According to transition-state theory on HSE06-D3(BJ)//r2SCAN+rVV10 with a CCSD(T) cluster correction, the etch step I(g) → I (on its neighbour Si), with the surface's Si-Si parted (the first reaction of I• near the Si-Si chain bond of (*Si)(*SiH)2SiI) on (110) surface of silicon with one H atop every top-layer Si atom (periodic surface cell, 1.25 nm² in area) (remark: this method missed its lab check on barriers; a barrierless path may exist; another bond may react more easily; semilocal DFT tends to lower or remove radicals' barriers) has a log10 of the rate constant of crossing the barrier in s⁻¹ (from the adsorbed state, 25 °C) of 7.0, a log10 of the rate constant of crossing the barrier in s⁻¹ (from the adsorbed state, 250 °C) of 9.6 and a log10 of the rate constant of crossing the barrier in s⁻¹ (from the adsorbed state, 600 °C) of 10.9.